According to r2SCAN, Mg8IrGe2 in C2/m has a mean net atomic charge of Mg from Bader analysis of 1.48 e, a mean net atomic charge of Ir from Bader analysis of -5.53 e and a mean net atomic charge of Ge from Bader analysis of -3.15 e.
At the r2SCAN level, CoFeAlS4 in P4122 shows a mean net atomic charge of Co from Bader analysis of 0.83 e, a mean net atomic charge of Fe from Bader analysis of 1.09 e, a mean net atomic charge of Al from Bader analysis of 2.35 e and a mean net atomic charge of S from Bader analysis of -1.07 e.
According to r2SCAN, Na2Mg2FeH8 in Pbam has a mean net atomic charge of Na from Bader analysis of 0.85 e, a mean net atomic charge of Mg from Bader analysis of 1.67 e, a mean net atomic charge of Fe from Bader analysis of 0.20 e and a mean net atomic charge of H from Bader analysis of -0.66 e.
At the r2SCAN level, Sc3Fe in Pnma shows a mean net atomic charge of Fe from Bader analysis of -2.81 e.
According to r2SCAN, Th2Tl in I4/mcm has a mean net atomic charge of Th from Bader analysis of 0.67 e and a mean net atomic charge of Tl from Bader analysis of -1.34 e.
At the r2SCAN level, Y2RhPd3Ga4 in P-4m2 shows a mean net atomic charge of Y from Bader analysis of 1.81 e, a mean net atomic charge of Rh from Bader analysis of -0.87 e, a mean net atomic charge of Pd from Bader analysis of -1.12 e and a mean net atomic charge of Ga from Bader analysis of 0.15 e.
According to r2SCAN, Mg2Ag3Ga in P2/m has a mean net atomic charge of Mg from Bader analysis of 1.57 e, a mean net atomic charge of Ag from Bader analysis of -1.06 e and a mean net atomic charge of Ga from Bader analysis of 0.04 e.
According to r2SCAN, Y5Mg4Ru in P4/mmm has a mean net atomic charge of Y from Bader analysis of 1.11 e, a mean net atomic charge of Mg from Bader analysis of -0.78 e and a mean net atomic charge of Ru from Bader analysis of -2.41 e.
According to r2SCAN+rVV10, W2MoTe2Se4 in P3m1 has a mean net atomic charge of W from Bader analysis of 0.93 e, a mean net atomic charge of Mo from Bader analysis of 1.09 e, a mean net atomic charge of Te from Bader analysis of -0.32 e and a mean net atomic charge of Se from Bader analysis of -0.58 e.
At the r2SCAN+U level, Ba2CoSi2O7 in C2/c shows a mean net atomic charge of Ba from Bader analysis of 1.65 e, a mean net atomic charge of Co from Bader analysis of 1.37 e, a mean net atomic charge of Si from Bader analysis of 3.30 e and a mean net atomic charge of O from Bader analysis of -1.61 e.
According to r2SCAN, VFe4Ir15 in P4/mmm has a mean net atomic charge of V from Bader analysis of 1.42 e, a mean net atomic charge of Fe from Bader analysis of 0.91 e and a mean net atomic charge of Ir from Bader analysis of -0.34 e.
According to r2SCAN, TiFePt6 in P4/mmm has a mean net atomic charge of Ti from Bader analysis of 1.70 e, a mean net atomic charge of Fe from Bader analysis of 1.04 e and a mean net atomic charge of Pt from Bader analysis of -0.46 e.
According to r2SCAN, NbRuPd in C2/m has a mean net atomic charge of Nb from Bader analysis of 1.31 e, a mean net atomic charge of Ru from Bader analysis of -0.72 e and a mean net atomic charge of Pd from Bader analysis of -0.59 e.
According to r2SCAN, Y2RhPtAl4 in Amm2 has a mean net atomic charge of Y from Bader analysis of 1.67 e, a mean net atomic charge of Rh from Bader analysis of -3.69 e, a mean net atomic charge of Pt from Bader analysis of -3.98 e and a mean net atomic charge of Al from Bader analysis of 1.08 e.
At the r2SCAN level, LuRu3O9 in P21/m shows a mean net atomic charge of Lu from Bader analysis of 2.26 e, a mean net atomic charge of Ru from Bader analysis of 2.14 e and a mean net atomic charge of O from Bader analysis of -0.96 e.
According to r2SCAN, Ca4MgIn3 in R-3m has a mean net atomic charge of Ca from Bader analysis of 1.29 e, a mean net atomic charge of Mg from Bader analysis of -0.16 e and a mean net atomic charge of In from Bader analysis of -1.66 e.
According to r2SCAN, Sm2Zr2O7 in Fd-3m has a mean net atomic charge of Sm from Bader analysis of 2.24 e, a mean net atomic charge of Zr from Bader analysis of 2.68 e and a mean net atomic charge of O from Bader analysis of -1.41 e.
At the r2SCAN+rVV10 level, Sr6Bi2PN in P21/c shows a mean net atomic charge of Sr from Bader analysis of 1.37 e, a mean net atomic charge of Bi from Bader analysis of -2.03 e, a mean net atomic charge of P from Bader analysis of -2.09 e and a mean net atomic charge of N from Bader analysis of -2.06 e.
According to r2SCAN, La2Ir3ZnSb4 in P-4m2 has a mean net atomic charge of La from Bader analysis of 1.59 e, a mean net atomic charge of Ir from Bader analysis of -1.28 e, a mean net atomic charge of Zn from Bader analysis of 0.15 e and a mean net atomic charge of Sb from Bader analysis of 0.12 e.
At the r2SCAN+rVV10 level, Ac2ONI in I-4m2 shows a mean net atomic charge of Ac from Bader analysis of 2.04 e, a mean net atomic charge of O from Bader analysis of -1.44 e, a mean net atomic charge of N from Bader analysis of -1.84 e and a mean net atomic charge of I from Bader analysis of -0.81 e.
According to r2SCAN+U, MgAlCrO4 spinel in Imma has a mean net atomic charge of Mg from Bader analysis of 1.75 e, a mean net atomic charge of Al from Bader analysis of 2.58 e, a mean net atomic charge of Cr from Bader analysis of 1.85 e and a mean net atomic charge of O from Bader analysis of -1.54 e.
At the r2SCAN level, Ca2MgO3 in Immm shows a mean net atomic charge of Ca from Bader analysis of 1.51 e, a mean net atomic charge of Mg from Bader analysis of 1.74 e and a mean net atomic charge of O from Bader analysis of -1.59 e.
At the r2SCAN+rVV10 level, NiMn2Te3 in P21/m shows a mean net atomic charge of Ni from Bader analysis of -0.09 e, a mean net atomic charge of Mn from Bader analysis of 0.83 e and a mean net atomic charge of Te from Bader analysis of -0.53 e.
At the r2SCAN level, BaMg3Si2 in C2/m shows a mean net atomic charge of Ba from Bader analysis of 1.20 e, a mean net atomic charge of Mg from Bader analysis of 1.44 e and a mean net atomic charge of Si from Bader analysis of -2.75 e.